First-principles data

| formula | space group | functional | remark | result |
|---|---|---|---|---|
| PdAuIn4 | P4/mmm | PET-OMat-S (machine-learned potential) | - | single-crystal elastic constant C44 28.30 GPa; Poisson's ratio (Hill) 0.306; vL (polycrystal) 3.164 km/s; polycrystalline transverse sound velocity 1.673 km/s; Debye characteristic temperature from elastic data 194.1 K |
| Sc3NiAl3Si2 | P-62m | PET-OMat-S (machine-learned potential) | - | single-crystal elastic constant C44 90.68 GPa; Poisson's ratio (Hill) 0.221; vL (polycrystal) 7.300 km/s; polycrystalline transverse sound velocity 4.370 km/s; Debye characteristic temperature from elastic data 563.6 K |
| YHfPt4Ga2 | P-6m2 | PET-OMat-S (machine-learned potential) | - | single-crystal elastic constant C44 44.47 GPa; Poisson's ratio (Hill) 0.346; vL (polycrystal) 3.980 km/s; polycrystalline transverse sound velocity 1.930 km/s; Debye characteristic temperature from elastic data 245.4 K |
| MnRhAs | P63mc | PET-OMat-S (machine-learned potential) | - | single-crystal elastic constant C44 28.73 GPa; Poisson's ratio (Hill) 0.400; vL (polycrystal) 4.273 km/s; polycrystalline transverse sound velocity 1.742 km/s; Debye characteristic temperature from elastic data 235.8 K |
| AgBiSb2Te4 | I4/mmm | MACE-MPA-0 (machine-learned potential) | - | single-crystal elastic constant C44 9.09 GPa; Γ-point frequency of the computational cell's topmost phonon branch 100.8 cm^-1; Poisson's ratio (Hill) 0.323; vL (polycrystal) 3.011 km/s; polycrystalline transverse sound velocity 1.540 km/s; Debye characteristic temperature from elastic data 163.1 K |
| Cd3Se2Te | I-4m2 | Stillinger-Weber (force field) | - | single-crystal elastic constant C44 30.70 GPa; Poisson's ratio (Hill) 0.274; vL (polycrystal) 3.792 km/s; polycrystalline transverse sound velocity 2.115 km/s; Debye characteristic temperature from elastic data 226.4 K |
| Ag3Cu | P4/nmm | EAM (force field) | - | single-crystal elastic constant C44 52.02 GPa; Poisson's ratio (Hill) 0.368; vL (polycrystal) 3.943 km/s; polycrystalline transverse sound velocity 1.804 km/s; Debye characteristic temperature from elastic data 241.5 K |
| Lu2C3N6 | R32 | HSE06 | - | single-crystal elastic constant C44 29.61 GPa; Poisson's ratio (Hill) 0.359; vL (polycrystal) 5.322 km/s; polycrystalline transverse sound velocity 2.497 km/s; Debye characteristic temperature from elastic data 336.0 K |
| BaCaZn2Sn2 | P-3m1 | PET-MAD-S 1.6 (machine-learned potential) | doubtful: it relaxed to a cell whose proportions differ from the given one's by over 8% | single-crystal elastic constant C44 29.11 GPa; Poisson's ratio (Hill) 0.208; vL (polycrystal) 3.888 km/s; polycrystalline transverse sound velocity 2.361 km/s; Debye characteristic temperature from elastic data 255.8 K |
| Ni3AuInBi | P3m1 | SevenNet-0 (machine-learned potential) | - | single-crystal elastic constant C44 7.96 GPa; Poisson's ratio (Hill) 0.453; vL (polycrystal) 3.371 km/s; polycrystalline transverse sound velocity 0.984 km/s; Debye characteristic temperature from elastic data 132.3 K |
| HfV3C4 | R-3m | MACE-MPA-0 (machine-learned potential) | - | single-crystal elastic constant C44 218.2 GPa; Poisson's ratio (Hill) 0.259; vL (polycrystal) 8.280 km/s; polycrystalline transverse sound velocity 4.722 km/s; Debye characteristic temperature from elastic data 728.8 K |
| Rb2ZrCl4Br2 | I4/m | PET-MAD-S 1.6+D3(BJ) (machine-learned potential) | - | single-crystal elastic constant C44 8.17 GPa; Poisson's ratio (Hill) 0.302; vL (polycrystal) 2.634 km/s; polycrystalline transverse sound velocity 1.404 km/s; Debye characteristic temperature from elastic data 149.8 K |
| Pt8Sb | I4/mmm | SevenNet-0 (machine-learned potential) | - | single-crystal elastic constant C44 43.16 GPa; Poisson's ratio (Hill) 0.442; vL (polycrystal) 3.629 km/s; polycrystalline transverse sound velocity 1.170 km/s; Debye characteristic temperature from elastic data 156.7 K |
| CaLaSe2 | I41/amd | PET-OMAD-S (machine-learned potential) | - | single-crystal elastic constant C44 12.38 GPa; Poisson's ratio (Hill) 0.299; vL (polycrystal) 4.160 km/s; polycrystalline transverse sound velocity 2.226 km/s; Debye characteristic temperature from elastic data 248.8 K |
| Y2Fe3Al | P63/mmc | MACE-MPA-0 (machine-learned potential) | - | single-crystal elastic constant C44 34.32 GPa; Poisson's ratio (Hill) 0.287; vL (polycrystal) 4.867 km/s; polycrystalline transverse sound velocity 2.661 km/s; Debye characteristic temperature from elastic data 343.3 K |
| Zn3Se2Te | F222 | PET-MAD-S 1.6 (machine-learned potential) | - | single-crystal elastic constant C44 37.73 GPa; Poisson's ratio (Hill) 0.281; vL (polycrystal) 4.137 km/s; polycrystalline transverse sound velocity 2.284 km/s; Debye characteristic temperature from elastic data 260.6 K |
| SrYZn2Ga2 | P-3m1 | MACE-MPA-0 (machine-learned potential) | - | single-crystal elastic constant C44 33.41 GPa; Poisson's ratio (Hill) 0.197; vL (polycrystal) 4.257 km/s; polycrystalline transverse sound velocity 2.615 km/s; Debye characteristic temperature from elastic data 303.5 K |
| Ta8Au | I4/mmm | PET-OMAD-S (machine-learned potential) | - | single-crystal elastic constant C44 68.67 GPa; Poisson's ratio (Hill) 0.381; vL (polycrystal) 3.850 km/s; polycrystalline transverse sound velocity 1.690 km/s; Debye characteristic temperature from elastic data 218.5 K |
| In4GaAsSb4 | I-4m2 | SevenNet-l3i5 (machine-learned potential) | - | single-crystal elastic constant C44 17.24 GPa; Poisson's ratio (Hill) 0.325; empirically predicted hardness HV 2.213 GPa; vL (polycrystal) 3.241 km/s; polycrystalline transverse sound velocity 1.652 km/s; Debye characteristic temperature from elastic data 170.6 K |
| KRb4AuO2Te | P4/mmm | GGA-PBEsol | - | single-crystal elastic constant C44 7.29 GPa; Γ-point frequency of the computational cell's topmost phonon branch 585.9 cm^-1; mixing energy relative to K5AuO2Te and Rb5AuO2Te in the P4/mmm structure 5.134 meV per atom; Poisson's ratio (Hill) 0.300; vL (polycrystal) 2.931 km/s; polycrystalline transverse sound velocity 1.567 km/s |
| HfNiGe | P63mc | PET-OMat-S (machine-learned potential) | - | single-crystal elastic constant C44 99.89 GPa; Poisson's ratio (Hill) 0.250; vL (polycrystal) 4.818 km/s; polycrystalline transverse sound velocity 2.783 km/s; Debye characteristic temperature from elastic data 367.0 K |
| Ti2CAs | R-3m | PET-OMAD-S (machine-learned potential) | doubtful: it relaxed to a cell whose proportions differ from the given one's by over 8% | single-crystal elastic constant C44 47.18 GPa; Poisson's ratio (Hill) 0.367; vL (polycrystal) 6.184 km/s; polycrystalline transverse sound velocity 2.833 km/s; Debye characteristic temperature from elastic data 403.1 K |
| WMo8 | I4/mmm | PET-OMat-S (machine-learned potential) | - | single-crystal elastic constant C44 98.84 GPa; Poisson's ratio (Hill) 0.302; vL (polycrystal) 6.045 km/s; polycrystalline transverse sound velocity 3.217 km/s; Debye characteristic temperature from elastic data 426.2 K |
| Mn4RhCo3 | I4/mmm | PET-OMat-S (machine-learned potential) | - | single-crystal elastic constant C44 108.5 GPa; Poisson's ratio (Hill) 0.310; vL (polycrystal) 5.979 km/s; polycrystalline transverse sound velocity 3.138 km/s; Debye characteristic temperature from elastic data 453.8 K |